Calculated properties

formula	method	closest C(ads)–Pt(surf) contact [Å]	longest carbon-carbon bond length in the adsorbate [Å]
adsorbed cyclo-CCCH2CHCCHCH2CH on the (111) surface of platinum	rev-vdW-DF2	2.00	1.53